Calculated properties

When trigonal Al2 O9 Sc3 Y1 (P3m1) is calculated with GGA-PBEsol, the harmonic average of the effective mass of holes over crystal directions is 2.136 m_0.

We ran r²SCAN+rVV10 on monoclinic ordered Sn0.25Ge0.25Si0.5O2 (C2) (uniaxial [100] strain of +0.8%) and found that its harmonic average of the effective mass of holes over crystal directions is 2.959 m_0, its strain energy is 0.004 meV/atom and its axial stress under uniaxial loading (tensile positive) is 0.241 GPa.

When monoclinic ordered Zr0.5Ti0.5I4 (C2) is calculated with PBE+D3(BJ), the harmonic average of the effective mass of holes over crystal directions is 0.609 m_0.

When monoclinic Al2 Ba3 Hf1 O8 (Cm) is calculated with PBE+U, the harmonic average of the effective mass of holes over crystal directions is 1.838 m_0.

When trigonal ordered W0.5Mo0.5SeTe (P3m1) is calculated with GLLB-SC, the harmonic average of the effective mass of holes over crystal directions is 1.054 m_0.

When cubic AlLaO3 is calculated with GGA-PBEsol (remark: doubtful), the harmonic average of the effective mass of holes over crystal directions is 0.883 m_0.

When hexagonal ordered Ge0.5Si0.5O2 (P63) (P = 9 GPa) is calculated with GGA-PBE, the harmonic average of the effective mass of holes over crystal directions is 1.986 m_0.

When trigonal Al1 Ga5 N6 (P3m1) (-1.5% (0001) biaxial strain, out-of-plane dimension fixed) is calculated with PBEsol+D3(BJ), the harmonic average of the effective mass of holes over crystal directions is 0.519 m_0.

When cotunnite-type CaF2 (uniaxial [010] strain of -2%) is calculated with GGA-PBEsol, the harmonic average of the effective mass of holes over crystal directions is 2.132 m_0, the strain energy is 1.769 meV/atom and the axial stress under uniaxial loading (tensile positive) is -2.029 GPa.

When orthorhombic Hf2 Mg1 O5 (Cmcm) is calculated with LDA (remark: doubtful), the harmonic average of the effective mass of holes over crystal directions is 1.003 m_0.

When trigonal B3 N1 P2 (P3m1) is calculated with GGA-PBE, the harmonic average of the effective mass of holes over crystal directions is 0.358 m_0.

When monoclinic ordered W0.5Mo0.5SSe (Pm) is calculated with PBE+D3(BJ), the harmonic average of the effective mass of holes over crystal directions is 0.805 m_0.

When Ge4S2SeTe (Pm) is calculated with MS2, the harmonic average of the effective mass of holes over crystal directions is 0.616 m_0.

We ran GGA-PBEsol on monoclinic ordered In0.5Ga0.5N (Cm) (uniaxial [001] strain of -1.5%) and found that its harmonic average of the effective mass of holes over crystal directions is 0.224 m_0, its strain energy is 2.353 meV/atom and its axial stress under uniaxial loading (tensile positive) is -3.577 GPa.

We ran PBEsol+D3(BJ) on trigonal Mg6 S4 Se1 Te1 (P3m1) and found that its harmonic average of the effective mass of holes over crystal directions is 0.445 m_0.

When Mg3Cd3SeTe5 (P3m1) (+2.4% biaxial strain in the (10-10) plane) is calculated with GGA-PBEsol, the harmonic average of the effective mass of holes over crystal directions is 0.268 m_0, the strain energy is 6.397 meV/atom and the mean biaxial stress (tension positive) is 1.359 GPa.

We ran GGA-PBE on Sc5InN6 (P2/m) (+0.8% biaxial strain in the (001) plane) and found that its harmonic average of the effective mass of holes over crystal directions is 0.449 m_0, its strain energy is 2.069 meV/atom and its mean biaxial stress (tension positive) is 3.496 GPa.

We ran r²SCAN on monoclinic Al1 Cl3 (C2/m) (P = 4 GPa) and found that its harmonic average of the effective mass of holes over crystal directions is 1.285 m_0.

When β-NaS (P63/mmc) is calculated with GGA-PBEsol (remark: doubtful), the harmonic average of the effective mass of holes over crystal directions is 0.893 m_0.

When ZnSnO3 (R3c) is calculated with GGA-PBE (remark: doubtful), the harmonic average of the effective mass of holes over crystal directions is 2.390 m_0.

When rhombohedral Mn1 O3 Si1 (R-3) is calculated with r²SCAN (remark: doubtful), the harmonic average of the effective mass of holes over crystal directions is 4.460 m_0.

We ran GFN1-xTB (tight binding) on Mo4S6SeTe (Pm) (+1.5% shear strain between [010] and [001]) (remark: doubtful: it relaxed to a cell whose proportions differ from the given one's by over 8%) and found that its harmonic average of the effective mass of holes over crystal directions is 1.199 m_0, its strain energy is 0.132 meV/atom and its σ_shear is 0.160 GPa.

When Cd2SSe (P3m1) (+1% biaxial strain in the (0001) plane, other dimensions held) is calculated with optB88-vdW (remark: doubtful: the differences between the cells may be largely numerical noise or rounding), the harmonic average of the effective mass of holes over crystal directions is 0.216 m_0.

When a sheet of Ge2SSe (+1.2% biaxial strain in its plane) is calculated with GGA-PBE, the harmonic average of the effective mass of holes over crystal directions is 0.388 m_0, the strain energy is 1.639 meV/atom and the average in-plane stress (tensile positive) is 0.522 N/m.

When ScGaO3 (R3c) is calculated with GGA-PBE (remark: doubtful), the harmonic average of the effective mass of holes over crystal directions is 1.994 m_0.

When rhombohedral C1 In1 Nb1 S1 (R3m) is calculated with optB88-vdW (remark: doubtful), the harmonic average of the effective mass of holes over crystal directions is 0.242 m_0.

When cubic ordered Sc0.75In0.25N (Pm-3m) (-2.4% (001) biaxial strain) is calculated with PBE+D2, the harmonic average of the effective mass of holes over crystal directions is 0.528 m_0.

We ran GGA-PBE on tetragonal ordered Mg0.4Cd0.2Hg0.4Te (I-4m2) (+1.5% (110) biaxial strain) and found that its harmonic average of the effective mass of holes over crystal directions is 0.163 m_0.

We ran r²SCAN on monoclinic ordered Sc0.6In0.2Al0.2N (Cm) (+2.4% (100) biaxial strain) and found that its harmonic average of the effective mass of holes over crystal directions is 0.653 m_0 and its mean biaxial stress (tension positive) is 9.822 GPa.

We ran LDA on MoAsF (R3m) (remark: doubtful) and found that its harmonic average of the effective mass of holes over crystal directions is 1.713 m_0.

When hexagonal La2O3 (P-3m1) (+1.5% (10-10) biaxial strain) is calculated with WC, the harmonic average of the effective mass of holes over crystal directions is 1.466 m_0.

When trigonal ordered Mg0.5Zn0.5O (P3m1) (+1.6% (0001) biaxial strain, out-of-plane dimension fixed) is calculated with GGA-PBE, the harmonic average of the effective mass of holes over crystal directions is 0.988 m_0, the strain energy is 5.300 meV/atom and the mean biaxial stress (tension positive) is 4.360 GPa.